Simulation summary

Formula  System  Method  Shortest bond from adsorbate Ta to surface Pd [Å]  Shortest bond from adsorbate N to surface Pd [Å]  Largest change in Ta-N bond length on adsorption [Å]  Largest change in C-N bond length on adsorption [Å]  Largest change in C-H bond length on adsorption [Å]
Ta(NtBu)(NEt2)3 adsorbed on bare Pd(111)  coverage 0.61 per nm², intact  r2SCAN+rVV10  2.76  2.11  0.335  0.029  0.021